(100) Co2AgCu surface [I4/mmm], 3.6-Å-thick slab by PBEsol → surface energy 1.66 J/m2
MgHg2Zn5S8 [P3m1], Sb_{Zn} defect (site 4 of 5), 1/15 substitution by r2SCAN → substitution energy 3.36 eV
MgZnScAs2 [P3m1] by r2SCAN → calculated band gap 0.00 eV
Ge6SSe4Te [P1], neutral V_{Ge} defect (site 4 of 6), 24-atom cell, chemical potentials of the pure elements by PET-MAD-S 1.6 (machine-learned potential) → formation energy 0.05 eV
(010) CoMnS3 surface [P21/m], 8.2-Å-thick slab by HSE06 → net magnetic moment 0.72 μB/atom
MgTi2Rh3 [P4/mmm], neutral Ti_{Rh} defect (next to 4 Mg, 6 Rh and 4 Ti), 24-atom cell, chemical potentials of the pure elements by r2SCAN+SOC → formation energy 2.50 eV
(11-20) LiBeAs surface [P63mc], 9.6-Å-thick slab by HISS → calculated smallest direct gap 1.720 eV
Mg4NiCu2 [R-3m] by OFR2 → density of states within about 0.2 eV of the Fermi level 0.409 states/eV per atom
(10-10) Sc3AsS2 surface [P-3m1], 6.4-Å-thick slab by r2SCAN → calculated band gap 0.00 eV
(001) pyrite-type GeN2 surface, 9.4-Å-thick slab by LDA → electron affinity 4.07 eV
K2Sr2STe2 [Immm] by HSE06 → volume 37.0 Å³/atom
Y8GeP3Se4 [R-3m], S_{P} defect, 1/6 substitution by HSE06 (remark: doubtful: it includes the strain energy of another functional's geometry) → substitution energy -0.49 eV
Y3Zr2N4 [P-3m1], Sn_{Zr} defect, 1/8 substitution by r2SCAN+rVV10 → substitution energy 6.13 eV
Zr2Pt9Sn [P4/mmm], neutral Pt vacancy (site 2 of 4), 24-atom cell by r2SCAN → density of states within about 0.4 eV of the Fermi level 0.225 states/eV per atom
(111) Sc2Rh6B surface [Fm-3m], 9.1-Å-thick slab by HSE06 → calculated band gap 0.00 eV
SmNi2Ge2 [I4/mmm], (100) surface, 4.1 Å film by PBEsol → mean distance to the nearest neighbour 2.392 Å, distance between the film's outermost nuclei 2.540 Å, shortest distance between two atoms 2.307 Å